How well do first-principles methods describe Ta3Pt (Pm-3n)?

Band gap: calculated: r2SCAN+rVV10 0.00 eV; GGA-PBEsol 0.00 eV; TASK 0.00 eV; r2SCAN meta-GGA 0.00 eV; MS2 0.00 eV; GGA-PBE 0.00 eV; optB88-vdW 0.00 eV; DFT-LDA 0.00 eV; TPSS 0.00 eV; TM 0.00 eV; AM05 0.00 eV; r2SCAN-L 0.00 eV; HISS+SOC 0.00 eV; HSE06 hybrid DFT 0.00 eV | experiment: 0 eV (A15, a metal, no gap)